At the r2SCAN+rVV10 level, a Ge adatom on Cu(110) (remark: not checked against measurements) shows an Eb of the adatom relative to the free atom (negative = bound) of -4.783 eV.
According to RPBE, a single W adatom on Ru(1 ML, pseudomorphic)/Ta(110) (remark: the same calculation in r2SCAN+rVV10 missed its lab check on metal adatoms; a lower site may have been missed; the adatom is metastable, as it's lower once it enters or rearranges the surface; the adatom is partly embedded, or the surface buckles under it; the clean slab's structure differs between functionals; the added element's arrangement is assumed) has an Eb of the adatom relative to the free atom (negative = bound) of -6.596 eV.